crystal	symmetry	functional	reflectance (450 nm) [%]	reflectance (550 nm) [%]	reflectance (633 nm) [%]	reflectance (650 nm) [%]
tetragonal Ni-Cu-Zn compound NiCuZn6	I4/mmm	DFT-r2SCAN	65	64	56	56